DFT results

adsorbed atomic H on Al-terminated RuAl(100) precovered with 5.6 × 10¹⁴ I atoms/cm² (surface cell area 1.07 nm²) was studied in RPBE//rev-vdW-DF2 (remark: the same calculation in rev-vdW-DF2 missed its lab check on clean surfaces), where its formation energy w.r.t. H2 gas equals -0.04 eV and its ΔΔE_ads vs. clean surface (positive = weaker binding) equals 0.12 eV.

An N atom (bonded to 3 Si at 1.85 to 1.87 Å and 1 Se at 1.93 Å; bonded to the added Se; 3.4 Å into the amorphous Si3N4 from the interface) at an N dangling bond (backed by two Si) with Se in place of the N (charge +2; 5.3 Å into the amorphous Si3N4 from the interface) in a stack of SiO2 on Si3N4 was studied in HSE06 ΔSCF (remark: atoms' shifts narrowly missed their lab check; one small model of the interface), where its ΔBE (N 1s, same atom, with defect minus without) equals 2.41 eV.

Within r2SCAN on r2SCAN+rVV10 geometries, a Ga atom (bonded to 3 C, and to N of the surface) of intact adsorbed GaMe3 on AlN(10-10) surface with every topmost Al capped by one NH2 and every topmost N by one H (at a coverage of 1.08/nm²) is found to have a ground-state QTAIM charge of Ga of 1.32 e, a Bader charge of Ga with the core hole (hole charge included) of 1.58 e and an increase in the adsorbate's Bader electron population with the core hole (an overestimate of the charge transfer) of 0.18.

A surface Hf atom (bonded to 4 O and 2 F, and to Cl of the adsorbate; 3.2 Å below the adsorbate-free surface's top heavy atom) beside intact adsorbed HfCl4 on amorphous HfO2 with 6.7 F atoms/nm² (at a coverage of 0.84/nm²) was studied in HSE06 ΔSCF on r2SCAN+rVV10 geometries (remark: its lab check passed, but had no case like this; one small patch, and a learned potential made the glass; the surface is metastable, as it has a lower form; its calibration, in a metal, may not carry over; a bond of the surface opens; less sure for a transition metal in a compound), where its EB(Hf 4f7/2) (adsorbate-free surface E_vac = 0, calibrated to one experimental line) equals 22.72 eV.

A sodium-on-gallium substitution (Na_{Ga}) in gallium(III) nitride (orientation-averaged, defect charge +1, spin moment 3 μB, concentration 1·10²⁰ cm⁻³, neglecting scattering by free electrons and holes) was studied in HSE06 (partly with r2SCAN force constants) + T-matrix and Boltzmann transport (remark: the same calculation in r2SCAN missed its lab check on dopants that give free carriers; leaves out scattering by the defect's spin or reorientation; the change in the bonds probably reaches beyond the atoms calculated; from a small supercell, whose images affect the defect strongly), where its κ_lat at 300 K with the defects modeled as pure mass disorder equals 177 W m-1 K-1.

Within r²SCAN, an O atom (bonded to 2 In and 2 Zn; 3.18 Å from the defect) at an O vacancy (charge +2; the missing O was bonded to 2 In and 2 Zn; nearest metals Zn at 2.4 Å, In at 2.6 Å, Zn at 2.6 Å, In at 2.7 Å and In at 3.3 Å) in amorphous mixed oxide of indium, gallium and zinc in the atomic proportions 5:1:3 (remark: such values missed their lab check; a learned potential made the glass; includes a lasting rearrangement of the glass) is found to have a nuclear quadrupole coupling constant C_Q of ¹⁷O of -2.25 MHz and an asymmetry parameter η of the electric field gradient tensor of 0.64.

Within LAK ΔSCF on r2SCAN geometries, an In atom (neighbours O at 2.05, 2.06, 2.19 and 2.48 Å; H at 1.82 Å; nearest metal In at 3.14 Å; 1.82 Å from the defect) at an O vacancy holding two H (charge +2; as one H on metal and a hydroxyl; the missing O was bonded to 4 In; nearest metals In at 2.0 Å, In at 2.3 Å, In at 2.4 Å, In at 2.9 Å and In at 4.0 Å) in amorphous In2O3 (remark: not checked against measurements; a learned potential made the glass; without the cell's charged background, about 0.2 eV higher per unit of positive charge) is found to have an In 3d core-level binding energy shift relative to the In average in the defect-free film of 0.67 eV.

An O atom (bonded to 3 Ga and 1 Zn; 2.86 Å from the defect) at interstitial H (charge +1; as a hydroxyl; nearest metals Ga at 2.5 Å, Ga at 2.5 Å, Ga at 2.8 Å, Ga at 2.8 Å and In at 3.0 Å) in amorphous In-Ga-Zn oxide (In:Ga:Zn = 1:4:1) was studied in LAK on r2SCAN geometries (remark: such values missed their lab check; a learned potential made the glass), where its nuclear quadrupole coupling constant C_Q of ¹⁷O equals 1.12 MHz.